We ran DFT-r2SCAN on SrPdF5 [C2/c, no. 15] and found that its mean on-site force constant Φii of Sr is 117 N/m, its mean on-site force constant Φii of Pd is 522 N/m and its mean on-site force constant Φii of F is 110 N/m.

When Zn2GaSbO6 [R3, no. 146] is calculated with DFT-r2SCAN, the mean on-site force constant Φii of Zn is 160 N/m, the mean on-site force constant Φii of Ga is 240 N/m, the mean on-site force constant Φii of Sb is 572 N/m and the mean on-site force constant Φii of O is 225 N/m.

We ran DFT-r2SCAN on CaHf(AsO4)2 [I-4m2, no. 119] and found that its mean on-site force constant Φii of Ca is 195 N/m, its mean on-site force constant Φii of Hf is 291 N/m, its mean on-site force constant Φii of As is 797 N/m and its mean on-site force constant Φii of O is 277 N/m.

When MgMnSiO4 [Pnma, no. 62] is calculated with r2SCAN+U, the mean on-site force constant Φii of Mg is 173 N/m, the mean on-site force constant Φii of Mn is 138 N/m, the mean on-site force constant Φii of Si is 736 N/m and the mean on-site force constant Φii of O is 281 N/m.

We ran DFT-r2SCAN on LiHo3Ge2O8F2 [C2/c] and found that its mean on-site force constant Φii of Li is 43 N/m, its mean on-site force constant Φii of Ho is 249 N/m, its mean on-site force constant Φii of Ge is 592 N/m, its mean on-site force constant Φii of O is 244 N/m and its mean on-site force constant Φii of F is 96 N/m.

When CaSeO3 [Pnma, no. 62] is calculated with DFT-r2SCAN, the mean on-site force constant Φii of Ca is 118 N/m, the mean on-site force constant Φii of Se is 555 N/m and the mean on-site force constant Φii of O is 210 N/m.

When BaNi2Sn2O7 [I4/mmm, no. 139] is calculated with r2SCAN+U, the mean on-site force constant Φii of Ba is 101 N/m, the mean on-site force constant Φii of Ni is 196 N/m, the mean on-site force constant Φii of Sn is 425 N/m and the mean on-site force constant Φii of O is 187 N/m.

When Ca3Cu2O4Cl2 [I4/mmm, no. 139] is calculated with DFT-r2SCAN, the mean on-site force constant Φii of Ca is 98 N/m, the mean on-site force constant Φii of Cu is 248 N/m, the mean on-site force constant Φii of O is 158 N/m and the mean on-site force constant Φii of Cl is 54 N/m.

We ran r2SCAN+U on ordered Hf0.5Ti0.5F3 [R-3m, no. 166] and found that its mean on-site force constant Φii of Hf is 500 N/m, its mean on-site force constant Φii of Ti is 217 N/m and its mean on-site force constant Φii of F is 124 N/m.

We ran DFT-r2SCAN on SrCa5O6 [C2/m, no. 12] and found that its mean on-site force constant Φii of Sr is 162 N/m, its mean on-site force constant Φii of Ca is 141 N/m and its mean on-site force constant Φii of O is 115 N/m.

We ran DFT-r2SCAN on La2NHTe [I-4m2, no. 119] and found that its mean on-site force constant Φii of La is 150 N/m, its mean on-site force constant Φii of N is 124 N/m, its mean on-site force constant Φii of H is 55 N/m and its mean on-site force constant Φii of Te is 61 N/m.

We ran r2SCAN+rVV10 on Li2CdI4 [I-4, no. 82] and found that its mean on-site force constant Φii of Li is 33 N/m, its mean on-site force constant Φii of Cd is 81 N/m and its mean on-site force constant Φii of I is 52 N/m.